formula & space group & functional & remark & result \\
\hline
CsLiSe & No. 187 & MACE-MPA-0 (machine-learned potential) & - & polycrystalline shear modulus in the Voigt-Reuss-Hill approximation 11.94 GPa; Young's modulus (Voigt–Reuss–Hill average) 29.61 GPa; elastic stiffness c11 41.56 GPa; elastic stiffness c12 13.09 GPa; elastic stiffness c13 5.29 GPa; elastic stiffness c33 41.20 GPa \\
InGa2AlSbAs3 & No. 38 & PET-MAD-S 1.6 (machine-learned potential) & - & polycrystalline shear modulus in the Voigt-Reuss-Hill approximation 32.29 GPa; Young's modulus (Voigt–Reuss–Hill average) 81.80 GPa; highest Γ-point phonon frequency of the simulation cell 321.4 cm-1; alloy formation enthalpy from the Amm2 parent compounds InGa2AlSb4 and InGa2AlAs4 37.15 meV/atom; Poisson's ratio νH in the Hill approximation 0.267; Vickers hardness predicted by an empirical model 4.876 GPa \\
CdSnZn2Te4 & No. 12 & PET-OMat-S (machine-learned potential) & - & polycrystalline shear modulus in the Voigt-Reuss-Hill approximation 20.64 GPa; Young's modulus (Voigt–Reuss–Hill average) 53.98 GPa; Poisson's ratio νH in the Hill approximation 0.307; polycrystalline longitudinal sound velocity 3.336 km/s; isotropic aggregate VS 1.759 km/s; Debye temperature derived from elastic moduli 194.8 K \\
MgHgS2 & No. 31 & PBEsol & - & polycrystalline shear modulus in the Voigt-Reuss-Hill approximation 16.81 GPa; Young's modulus (Voigt–Reuss–Hill average) 45.99 GPa; highest Γ-point phonon frequency of the simulation cell 347.5 cm-1; Poisson's ratio νH in the Hill approximation 0.368; polycrystalline longitudinal sound velocity 4.005 km/s; isotropic aggregate VS 1.830 km/s \\
AlBiSe2 & No. 15 & MACE-MPA-0 (machine-learned potential) & - & polycrystalline shear modulus in the Voigt-Reuss-Hill approximation 15.00 GPa; Young's modulus (Voigt–Reuss–Hill average) 41.51 GPa; highest Γ-point phonon frequency of the simulation cell 303.4 cm-1; Poisson's ratio νH in the Hill approximation 0.384; polycrystalline longitudinal sound velocity 3.537 km/s; isotropic aggregate VS 1.536 km/s \\
Rb4TlBr5 & No. 79 & HSE12s & - & polycrystalline shear modulus in the Voigt-Reuss-Hill approximation 6.84 GPa; Young's modulus (Voigt–Reuss–Hill average) 17.59 GPa; elastic stiffness c11 28.37 GPa; elastic stiffness c12 8.15 GPa; elastic stiffness c13 4.80 GPa; elastic stiffness c33 31.36 GPa \\
MoRu2Si & No. 123 & PET-OMAD-S (machine-learned potential) & - & polycrystalline shear modulus in the Voigt-Reuss-Hill approximation 134.7 GPa; Young's modulus (Voigt–Reuss–Hill average) 347.1 GPa; elastic stiffness c11 469.2 GPa; elastic stiffness c12 139.9 GPa; elastic stiffness c13 212.4 GPa; elastic stiffness c33 396.4 GPa \\
Cd2Zn3Te5 & I-4m2 & bond-order (force field) & - & polycrystalline shear modulus in the Voigt-Reuss-Hill approximation 19.57 GPa; Young's modulus (Voigt–Reuss–Hill average) 51.43 GPa; elastic stiffness c11 65.42 GPa; elastic stiffness c12 31.29 GPa; elastic stiffness c13 39.26 GPa; elastic stiffness c33 64.95 GPa \\
Cd4S2SeTe & No. 82 & Stillinger-Weber (force field) & - & polycrystalline shear modulus in the Voigt-Reuss-Hill approximation 31.74 GPa; Young's modulus (Voigt–Reuss–Hill average) 79.64 GPa; elastic stiffness c11 89.00 GPa; elastic stiffness c12 36.70 GPa; elastic stiffness c13 36.83 GPa; elastic stiffness c33 87.78 GPa \\
Hg5SeTe4 & Imm2 & PBEsol & - & polycrystalline shear modulus in the Voigt-Reuss-Hill approximation 14.13 GPa; Young's modulus (Voigt–Reuss–Hill average) 38.24 GPa; Poisson's ratio νH in the Hill approximation 0.353; polycrystalline longitudinal sound velocity 2.799 km/s; isotropic aggregate VS 1.334 km/s; Debye temperature derived from elastic moduli 138.8 K \\
Ta2Mo & No. 129 & PET-OMat-S (machine-learned potential) & - & polycrystalline shear modulus in the Voigt-Reuss-Hill approximation 56.96 GPa; Young's modulus (Voigt–Reuss–Hill average) 156.6 GPa; elastic stiffness c11 301.8 GPa; elastic stiffness c12 170.8 GPa; elastic stiffness c13 162.0 GPa; elastic stiffness c33 276.8 GPa \\
CaZn2In & No. 123 & PET-OMAD-S (machine-learned potential) & - & polycrystalline shear modulus in the Voigt-Reuss-Hill approximation 24.11 GPa; Young's modulus (Voigt–Reuss–Hill average) 61.51 GPa; elastic stiffness c11 72.02 GPa; elastic stiffness c12 25.65 GPa; elastic stiffness c13 38.26 GPa; elastic stiffness c33 63.24 GPa \\
Mg4PdAl & No. 97 & EAM (force field) & - & polycrystalline shear modulus in the Voigt-Reuss-Hill approximation 8.89 GPa; Young's modulus (Voigt–Reuss–Hill average) 25.40 GPa; elastic stiffness c11 62.47 GPa; elastic stiffness c12 62.16 GPa; elastic stiffness c13 47.71 GPa; elastic stiffness c33 96.47 GPa \\
Zr4AgSnC2 & No. 187 & PBEsol & - & polycrystalline shear modulus in the Voigt-Reuss-Hill approximation 59.72 GPa; Young's modulus (Voigt–Reuss–Hill average) 155.6 GPa; elastic stiffness c11 242.5 GPa; elastic stiffness c12 87.60 GPa; elastic stiffness c13 77.03 GPa; elastic stiffness c33 217.9 GPa \\
CaAuZn2Sn & No. 107 & PET-MAD-S 1.6 (machine-learned potential) & - & polycrystalline shear modulus in the Voigt-Reuss-Hill approximation 16.92 GPa; Young's modulus (Voigt–Reuss–Hill average) 46.52 GPa; elastic stiffness c11 67.68 GPa; elastic stiffness c12 51.58 GPa; elastic stiffness c13 60.16 GPa; elastic stiffness c33 99.39 GPa \\
ScWO4 & No. 65 & MACE-MPA-0 (machine-learned potential) & doubtful: it relaxed to a cell whose proportions differ from the given one's by over 8% & polycrystalline shear modulus in the Voigt-Reuss-Hill approximation 83.01 GPa; Young's modulus (Voigt–Reuss–Hill average) 216.6 GPa; Poisson's ratio νH in the Hill approximation 0.305; polycrystalline longitudinal sound velocity 6.700 km/s; isotropic aggregate VS 3.550 km/s; Debye temperature derived from elastic moduli 511.7 K \\